{"formula": "GaNi7As2(100) slab", "sg": "I4/mmm", "case": "5.4 Å slab", "xc": "PET-OMat-S (machine-learned potential)", "remark": "doubtful: the cells may differ in a second way, such as a distortion that only some of them made, so their differences needn't come from the stated change", "surface formation energy [J m⁻²]": 1.50}
{"formula": "Sr2Ag2PBi(11-20) slab", "sg": "P3m1", "case": "4.6 Å slab", "xc": "PBEsol", "surface formation energy [J m⁻²]": 0.62}